crystal  case  functional  remark  energy to split into adsorbed clusters of 4 and 2 atoms [eV]
a 6-atom Ru cluster on monolayer WSe2  lowest form found, unreacted with the surface  HSE06+D3(BJ)//r2SCAN+rVV10  the same calculation in r2SCAN+rVV10 missed its lab check; rests on an intact structure that is metastable against reacting with the surface; its magnetic state differs between methods  3.71
Au6 cluster on Mo(110)  lowest-energy structure found, unreacted with the surface  r2SCAN+rVV10  this method missed its lab check; a larger cell may hold a lower, longer shape  0.28